Simulation summary

Q: What does HSE06 give for ZrRuPdGa (space group #119)?
A: The mean atomic volume is 16 A^3/atom.

Q: What does r2SCAN+D3(BJ) give for Ga4As3P (space group #215)?
A: The formation energy is -0.5 eV per atom.

Task: estimate the HISS result for LaAlS2 (space group Pmn21).
Answer: electron effective mass 1.45 m0

Q: What does AM05 give for BaZnOSe (space group Cmcm)?
A: The computed bandgap is 1.8 eV.

Q: What does PBEsol+D3 give for AuAlS2 (space group #15) ((001) in-plane biaxial strain of -0.75%)?
A: The strain energy per atom is 0.917 meV atom⁻¹ and the average in-plane normal stress (+ tensile, − compressive) is -1.003 GPa.

Task: estimate the PBEsol result for LiAg2SbS4 (space group #82) (under uniaxial strain of +1% in the [110] direction).
Answer: lowest optical phonon frequency at Γ (imaginary shown as negative) 26.76 cm^-1

Q: What does HSE06 give for Ti2SbP (space group #194)?
A: The mean atomic volume is 18 A^3/atom.

Q: What does r2SCAN give for NbV3Ni8 (space group Immm) (remark: doubtful: the cell and its end members may not have kept one structure)?
A: The enthalpy of mixing ΔH_mix from the I4/mmm end members NbNi2 and VNi2 is 12.69 meV atom⁻¹.

Q: What does r2SCAN0 give for Cs2KAlCl6 (space group #225) (constrained to the Cs2KScCl6 lattice)?
A: The computed Eg (direct) is 6.998 eV.

Q: What does r2SCAN give for MgCu2GeTe3Se (space group #8) (constrained to the MgCu2SiTe3Se lattice) (remark: without LO-TO splitting)?
A: The highest-frequency Γ mode without LO–TO splitting is 284 cm^-1.

Q: What does HISS give for KBrCl2 (space group #166) (remark: without LO-TO splitting)?
A: The highest-frequency Γ mode without LO–TO splitting is 294 cm^-1.

Task: estimate the r2SCAN result for NaAg3SiSe4 (space group P-43m) (on the lattice of NaAg3TiSe4).
Answer: average nearest-neighbor distance 2.500 Å and ⟨d⟩ from the Si site to its 4 NNs 2.324 Å

Task: estimate the PBEsol result for Zn4SnSiO8 (space group #216).
Answer: polycrystalline shear modulus in the Voigt-Reuss-Hill approximation 47.37 GPa, Young's modulus E in the Hill approximation 130.4 GPa, C11 215.1 GPa, C12 156.0 GPa and C44 64.94 GPa

Task: estimate the PBEsol result for ZrNbRe2 (space group #123) (+2.25% shear deformation between [100] and [001]).
Answer: lowest optical phonon frequency at Γ (imaginary shown as negative) 126.2 cm^-1

Task: estimate the SevenNet-l3i5 (machine-learned potential) result for Pb5STe4 (space group #12).
Answer: K0 39 GPa

Q: What does PBEsol give for VNb (space group Fd-3m) (on the lattice of TaNb) (remark: doubtful)?
A: The maximum local spin moment is 0.229 μ_B.